First-principles data

Formula, System, Method, Remark, C_Q(⁷¹Ga) [MHz]
a-InGaZnO₄ cooled at a rate of 3 × 10¹² K/s, "Ga atom (bonded to 4 O; to 5 O without the defect; 2.27 Å from the defect) at an O vacancy holding one H (charge -1; as H on metal; the missing O was bonded to 2 Ga and 2 Zn; nearest metals Zn at 1.3 Å, Zn at 1.6 Å, Ga at 2.3 Å, In at 2.8 Å and Ga at 3.2 Å)", HSE06 on r2SCAN geometries, "such values missed their lab check; a learned potential made the glass; it may ionize in a larger cell; metals trap two of the electrons, and in HSE06 such forms are almost never as stable as charge +1", 20.3